Simulation summary

We ran r²SCAN on Nb<sub>4</sub>BSe<sub>5</sub> (C2/m, No. 12) and found that its Nb 4d projected DOS at the Fermi level (states/eV per Nb atom) is 0.36, its B 2p projected DOS at the Fermi level (states/eV per B atom) is 0.029 and its Se 4p projected DOS at the Fermi level (states/eV per Se atom) is 0.096.